[r2SCAN] orthorhombic Ba2SnS3F2(001) surface [Pnma, orthorhombic], terminated by 2 S over half a plane of Ba and S: filled surface states above valence top = 0.11 eV, tensile surface stress averaged over directions = 0.1 N/m
[r2SCAN with HSE06 band edges] Na2Ca3Si6O16 [P-1], Mg on Na's site, site 2i at 0.1 0.37 0.02 (remark: further charges may be stable): transition level above valence band (+1/-1) = 5.60 eV, transition level below conduction band (+1/-1) = 0.48 eV
[r2SCAN] tetragonal Fe3Co4Ge(101) surface [P4/mmm, tetragonal], terminated by half a plane of FeGe over 2 Co: surface energy = 2.7 J/m2
[r2SCAN+U] orthorhombic SrV2O5(001) surface [Pmmn, orthorhombic], terminated by 2 O over Sr: surface energy = 1.2 J/m2
[r2SCAN with HSE06 band edges] PbB4O7 [Pmn21], O vacancy, site 2a at 0 0.76 0.39 (remark: further charges may be stable): zero phonon line (hole capture at charge 0) = 3.24 eV, relaxation energy (hole capture at charge 0) = 2.65 eV, mean phonon energy (hole capture at charge 0) = 78 meV, lower bound on the Huang Rhys factor (hole capture at charge 0) = 34.1, classical barrier to nonradiative capture (hole capture at charge 0) = 0.03 eV
[r2SCAN with HSE06 band edges] m-hafnium dioxide, Nb_Hf center: unpaired electrons (charge +1) = 0.00, unpaired electrons (charge 0) = 1, unpaired electrons (charge -1) = 2, unpaired electrons (charge -2) = 1
[r2SCAN with HSE06 band edges] tetragonal AgZn2InS4 [I-42m, tetragonal], Zn_In center, in the growth limit that most favours this defect (remark: further charges may be stable): formation energy with Fermi level at valence band top (charge +1) = 1.04 eV, formation energy with Fermi level at valence band top (charge -1) = 1.35 eV
[r2SCAN+rVV10 with HSE06 band edges] trigonal Sn2As2Te5 [P-3m1, trigonal], V_As center (remark: Its formation energy is below zero at every Fermi level, so either the crystal takes up this defect in bulk, or a competing phase that would limit it isn't listed): transition level above valence band (0/-1) = 0.00 eV, transition level below conduction band (0/-1) = 0.29 eV, transition level above valence band (-1/-2) = 0.00 eV, transition level below conduction band (-1/-2) = 0.29 eV, transition level above valence band (-2/-3) = 0.01 eV, transition level below conduction band (-2/-3) = 0.28 eV